DFT results

Formula	Symmetry	Case	Theory	Remark	Result	measured
Zn4SeSTe2	P2/m	-	DFT-r2SCAN	doubtful: it includes the strain energy of another functional's geometry	formation energy -0.36 eV per atom	-
HgTe	F-43m	on the lattice of CdTe	DFT-PBE	-	mean distance to the nearest neighbour 2.867 Å; mean distance from the Hg site to its 4 nearest neighbours 2.867 Å	-
ZrPt3Si3Ge	No. 6	+1% (001) biaxial strain	DFT-PBEsol	-	density of states within about 0.2 eV of the Fermi level 0.419 states/eV per atom; energy relative to the unstrained cell 1.768 meV/atom; mean in-plane stress, positive in tension 1.890 GPa	-
scandium	No. 166	-1% (0001) biaxial strain	DFT-r2SCAN	-	calculated band gap 0.00 eV	unstrained Sc (phase not stated): band gap 0 eV (metallic, no gap)